Calculated properties

Formula; Symmetry; Case; measured; Method; Remark; Result
potassium gold cadmium sulfide (KAuCdS2); P2/c; -; -; GGA-PBEsol; -; directionally averaged hole effective mass (harmonic mean) 0.885 m_e
cobalt palladium germanide (CoPd3Ge2); P3m1; in the CoNi3Ge2 lattice; -; GGA-PBEsol; -; "average nearest-neighbor distance ⟨dNN⟩ 2.335 Å; average distance from the Pd site to its first coordination shell 2.571 Å"
AgAlGeSe4; I-4; -; AgAlGeSe4 (phase not stated): optical gap = 2.02 eV (298 K); mBEEF; -; theoretical Eg 1.82 eV
Cu2Al3; I4/mmm; -; -; GGA-PBEsol; -; density of electronic states g(E) within roughly 0.2 eV on either side of the Fermi level 0.337 states/eV per atom
Nb-Ga-Sn compound Nb6GaSn; Pm-3; in the Nb6GaGe lattice; -; AM05; -; density of electronic states g(E) within roughly 0.2 eV on either side of the Fermi level 1.449 states/eV per atom
Fe2Co3Ga; Cmmm; -; -; PET-OMat-S (machine-learned potential); -; volume per atom 11.7 Å^3/atom
magnesium tin oxide (Mg2SnO4); C2/m; -; -; HSE; doubtful: it includes the strain energy of another functional's geometry; formation energy from the elements -2.29 eV atom⁻¹
sodium indium hafnium fluoride (NaInHfF6); P312; -; -; r²SCAN; -; theoretical direct band gap 4.532 eV
palladium selenide (Pd3Se4); C2/m; -1% uniaxial strain parallel to [100]; -; GGA-PBEsol; -; volume per atom 18.9 Å^3/atom
MgCs2SiTeSe3; Cm; -; -; GGA-PBEsol; -; theoretical Eg 2.20 eV
V-Mn-Fe-In compound VMnFeIn; F-43m; -; -; GGA-PBEsol; doubtful; θD from elastic constants 436.2 K
lanthanum cobalt bismuth antimonide (La4CoBiSb); Amm2; +1.5% uniaxial strain parallel to [100]; -; r²SCAN+rVV10; -; volume per atom 30.0 Å^3/atom
Sc4N2Te3; Pnma; +3% uniaxial strain parallel to [100]; -; HSE; -; theoretical Eg 1.63 eV
Fe-Co-Pt compound Fe5Co4Pt; P4/mmm; +2.4% uniaxial strain parallel to [001]; -; EAM (force field); doubtful: it relaxed to a cell whose proportions differ from the given one's by over 8%; volume per atom 11.5 Å^3/atom
scandium indium gallium nitride (ScIn2Ga2N5); R3m; -; -; HSE; -; volume per atom 13.6 Å^3/atom
gold indium antimonide (Au6In2Sb); C2/m; -; -; HSE; -; volume per atom 19.8 Å^3/atom